DFT results

We ran DD-PBE0 on HSE06 geometries on a S–vacancy defect pair ($\mathrm{S_{C}}$–$\mathrm{V_{Si}}$) in 4H-silicon carbide in P6$_3$mc (polytype: 4H, defect charge: +1, total spin: 3/2, Si site: hexagonal, C site: quasi-cubic, approx. defect point group: Cs) (remark: such values missed their lab check; a state with opposed spins is lower; the ground state is unsure; not corrected for spin contamination; values under 150 MHz may be the supercell's) and found that its ZFS parameter D (spin-spin only) is 1114 MHz and its magnitude of the spin-spin contribution to the fine-structure parameter E is 3 MHz.
When N on the O site ($\mathrm{N_{O}}$) in zircon-type ZrSiO$_4$ (Q = +3, S = 1, ~C1) is calculated with DD-PBE0 on HSE06 geometries (remark: such values missed their lab check; this charge is never the stable one; a lower, rearranged state exists; not corrected for spin contamination), the ZFS parameter D (spin-spin only) is 45720 MHz and the magnitude of the spin-spin contribution to the fine-structure parameter E is 265 MHz.
We ran r2SCAN on HSE06 geometries on a C–Mg defect pair ($\mathrm{C_{N}}$–$\mathrm{Mg_{Al}}$) in aluminum nitride (AlN) (charge state 0, S = 1, approximately Cs symmetry) (remark: such values missed their lab check; the ground state is unsure; not corrected for spin contamination) and found that its ZFS parameter D (spin-spin only) is 16511 MHz and its magnitude of the spin-spin contribution to the fine-structure parameter E is 201 MHz.
When Ga on In's site next to N on O's site in bixbyite In2O3 in Ia-3 (charge +3, spin 1, on the In site with 6 O at a mean 2.19 Å, about C1 symmetry) is calculated with DD-PBE0 on HSE06 geometries (remark: such values missed their lab check; the ground state is unsure; not corrected for spin contamination), the ZFS parameter D (spin-spin only) is 32655 MHz and the magnitude of the spin-spin contribution to the fine-structure parameter E is 189 MHz.